With hybrid DFT (HSE06), we obtain for ZnAgCuSiSTe₃ (P1) a volume of 26.0 Å³/atom.